Calculated properties

compound, space group, theory, result
ZrNb2Mo2, Cmcm, r²SCAN, worst-axis resistivity scaling figure of merit ρ0 × λ 10.0 ×10⁻¹⁶ Ω m²
CaAu, Pnma, r²SCAN, mean net atomic charge of Ca from Bader analysis 1.40 e; mean net atomic charge of Au from Bader analysis -1.40 e
Fr3RbSe2, P-4m2, r2SCAN+rVV10 shifted to the HSE06 gap, long-wavelength index of refraction 1.94; ε∞ 3.77; refractive index n (λ = 589 nm) 2.07; optical birefringence (λ → ∞) 0.001; birefringence (λ = 589 nm) 0.001; energy at which direct absorption first reaches 1 per micrometre 2.79 eV
Ti4Nb2Ga3C3, C2/c, r²SCAN, EFG Vzz (Nb) 4.28 ×10²¹ V/m²; EFG asymmetry (Nb) 0.15; magnitude of e²qQ/h at the Nb site 33.1 MHz; max. NQR freq. (Nb) 5.51 MHz
Ba2LaInSe4, P2/m, r²SCAN, non-SOC r2SCAN band gap 0.26 eV
KCdPuTe3, Cmcm, r2SCAN+rVV10, average electron effective mass 4.50 mₑ
Ca3GaAs3, P63/m, r2SCAN+rVV10, ratio of bulk to shear moduli (K/G) 1.74; speed of sound (longitudinal) 4.61 km/s; transverse wave speed cT 2.63 km/s; average speed of sound 2.92 km/s; T_Debye 288 K; theoretical minimum κL 0.60 W m-1 K-1
La8Ni2Ru, C2/m, r²SCAN, electronic DOS at the Fermi energy 0.97 per eV per atom
CsNa2BSe3, Pmmn, r2SCAN+rVV10, nearest-neighbour B–Se distance 1.94 Å; nearest-neighbour Na–Se distance 2.85 Å; nearest-neighbour Cs–Se distance 3.69 Å
(N2H6)2(N2H5)2(P6O18), P-1, r2SCAN+rVV10, E above hull 108 meV per atom; cohesive energy of the solid 4.20 eV atom⁻¹; mass density 2.00 g cm⁻³
Y7SbS5, Cmcm, r²SCAN, Y 4d PDOS per atom integrated over occupied states 2.2; Sb 5s PDOS per atom integrated over occupied states 1.5; mean energy of the filled antimony 5s states measured from the Fermi level -9.94 eV; Sb 5p PDOS per atom integrated over occupied states 3.8; mean energy of the filled antimony 5p states measured from the Fermi level -3.17 eV; S 3p PDOS per atom integrated over occupied states 4.6
HoNiSn, Pnma, r²SCAN, reflectivity at 450 nm 43 %; reflectivity at 550 nm 42 %; reflectivity at 633 nm 49 %; reflectivity at 650 nm 49 %
ThMgIr2H6, R-3m, r²SCAN, mh (∥ ab) 0.36 mₑ; hole effective mass along the c axis 0.53 mₑ
Sc6AsS5, C2/m, r²SCAN, S 3p PDOS per atom integrated over occupied states 4.8; mean energy of the filled sulfur 3p states measured from the Fermi level -5.61 eV
MgNiRh2C, P4/mmm, r²SCAN, width of the hyperbolic frequency range 0.00 eV; average interband ε₂ between 800 and 2500 nm 43
SrGe2S5, Fd-3m, r2SCAN+rVV10, mean Sr Bader volume 21.2 Å3; mean Ge Bader volume 12.3 Å3; mean S Bader volume 30.3 Å3